DFT results

ZnIn<sub>2</sub>SiN<sub>4</sub> (Pna2<sub>1</sub>, no. 33) / DFT-r2SCAN / formation energy from the elements: -0.5 eV/atom
ZnMn<sub>2</sub>SiS<sub>5</sub> (Cmm2, no. 35) / DFT-r2SCAN / ρ<sub>calc</sub>: 3.13 g/cm3 / decomposition energy (negative if stable): 11 meV atom⁻¹ / crystal binding energy relative to isolated atoms: 4.00 eV/atom